When alpha-sodium disulfide is calculated with PBE, the hole effective mass mh* harmonically averaged over directions is 1.062 m0. We ran revTPSS on MgSnO2 (P4mm, No. 99) and found that its hole effective mass mh* harmonically averaged over directions is 0.932 m0.